* P substituting for Ni at the Σ5 (310)[001] symmetric tilt grain boundary in fluorite NiSi2, substituting on the most compressed Ni site, one solute atom per 0.92 nm²: r²SCAN (remark: not checked against measurements) bulk-to-segregation-site energy difference for the solute, substitutional in bulk NiSi2 as reference (negative = exothermic segregation) -0.32 eV
* Ni substituting for Si at the coincidence interface of Si-terminated NiSi2(111) with Ti-terminated TiN(111), TiN strained -2.8% and -2.8% to fit a 7:12 surface-cell match at 10.9°, antisite density one per 0.88 nm²: RPBE (remark: not checked against measurements; an idealized interface, with no sites tried inside the TiN) solute binding energy at the most stable site relative to a substitutional site in bulk NiSi2, negative if bound 0.12 eV